DFT results

We ran GGA-PBEsol on diffusion of the Co vacancy along the coincidence interface of B20 CoSi(001) with Ti-terminated TiN(111) (matched at 6:15 surface cells, rotated by 0°, TiN strained by 1.5% and -2.4%) (remark: the same calculation in r2SCAN missed its lab check; an idealized interface; not relaxed in its magnetic state; the interface was relaxed in a higher electronic state) and found that its E$_{m}$ along [100] is 2.83 eV and its E$_{m}$ along [010] is 2.83 eV.

We ran r²SCAN on substitutional Zn at the Al site of the Σ5 (310)[001] symmetric tilt grain boundary in CsCl-type RuAl (solute replacing Al at 2.0 Å from the GB plane, coverage of 1 atom per 0.84 nm²) (remark: not checked against measurements) and found that its E$_{seg}$ relative to a substitutional site in bulk RuAl (negative if bound) is -0.57 eV.

We ran r²SCAN on a H interstitial in 3C-silicon carbide (lowest-energy structure taken separately for each charge) (remark: not checked against measurements) and found that its isotropic elastic dipole in charge state -1 with the Fermi level at the VBM (positive for lattice expansion) is 3.4 eV.

We ran binary-encounter-Bethe (BEB) theory on Hartree-Fock orbitals with an ωB97M-V threshold on gaseous InHEt (name: ethylhydridoindium) (remark: not checked against measurements) and found that its electron-impact total ionization cross section (TICS) at 8 eV is 0.206 Å², its electron-impact total ionization cross section (TICS) at 10 eV is 0.690 Å², its electron-impact total ionization cross section (TICS) at 12 eV is 1.33 Å², its electron-impact total ionization cross section (TICS) at 15 eV is 2.49 Å², its electron-impact total ionization cross section (TICS) at 20 eV is 4.78 Å² and its electron-impact total ionization cross section (TICS) at 30 eV is 7.74 Å².

When the [1$\bar{1}$0](112) symmetric tilt grain boundary in C11b-type MoSi$_{2}$ is calculated with r²SCAN, the maximum interstitial hole radius (hole center to nearest nucleus) is 2.30 Å.

When complex of one oxygen vacancy and 2 hydrogen atoms near the a-Al$_{2}$O$_{3}$/a-InGaZnO$_{4}$ interface (distance from interface 1 into the amorphous Al$_{2}$O$_{3}$: 5.1 Å) is calculated with HSE (remark: one site in one model; a nearby site is lower; a lower state of another sort isn't counted; a lower structure may be missing; not checked against measurements), the dissociation energy into 2 separate interstitial H atoms 5.2 Å into amorphous Al$_{2}$O$_{3}$ (positive if bound), Fermi level at the conduction band minimum of amorphous InGaZnO$_{4}$ is 0.49 eV.

We ran r2SCAN+rVV10//rev-vdW-DF2 on NH on Si-terminated C54-TiSi$_{2}$(111) (remark: the same calculation in rev-vdW-DF2 missed its lab check) and found that its formation energy ΔE$_{f}$ with respect to gaseous NH$_{3}$ and H$_{2}$ is -0.44 eV.

We ran ωB97X-D3(BJ) on gas-phase ligand exchange between Zn(C$_{2}$H$_{5}$)$_{2}$ and Si$_{2}$H$_{6}$ to form ZnH(C$_{2}$H$_{5}$) and CH$_{3}$CH$_{2}$SiH$_{2}$SiH$_{3}$ and found that its molar reaction entropy Δ$_{r}$S at T = 298 K and p = 1 bar is 9.4 J/(mol K) and its zero-point vibrational energy contribution to the heat of reaction is 0.4 kJ mol⁻¹.